DFT results

A pair made of substitutional Si on the B site and substitutional S on the N site in boron nitride (F4̄3m) (defect charge of 0) was studied in DFT (r2SCAN) (remark: such values missed their lab check, which had only other elements), where its initial-state B 1s core-level binding-energy shift relative to the perfect crystal, averaged over 2 atoms 2.3 Å from the defect center equals 0.07 eV, its initial-state B 1s BE shift vs. pristine bulk (one atom, 2.4 Å from defect center) equals 0.07 eV, its initial-state B 1s core-level binding-energy shift relative to the perfect crystal, averaged over 2 atoms 2.6 Å from the defect center equals -0.50 eV, its initial-state B 1s BE shift vs. pristine bulk (one atom, 2.9 Å from defect center) equals -1.37 eV, its initial-state B 1s core-level binding-energy shift relative to the perfect crystal, averaged over 2 atoms 3.1 Å from the defect center equals 0.16 eV and its initial-state B 1s BE shift vs. pristine bulk (one atom, 4.9 Å from defect center) equals -0.33 eV.